We ran PET-OMat-S (machine-learned potential) on Ga2Al5As2Sb5 in R3m (+2.4% uniaxial strain along [0001]) (remark: without LO-TO splitting) and found that its highest optical phonon frequency at Γ is 336 cm⁻¹.

We ran PBEsol on Ti₂VGeSi₅ in C2, monoclinic and found that its intrinsic resistivity at 300 K is 14.3 uOhm cm.